Formula & Space group & System & Functional & Result \\
\hline
Ta7Ni & I4/mmm & pressurized to 4.5 GPa & LDA & density of states within about 0.2 eV of the Fermi level 0.734 states/eV per atom \\
Ti2MnAu9 & P4/mmm & - & r²SCAN & volume 17.3 Å³/atom \\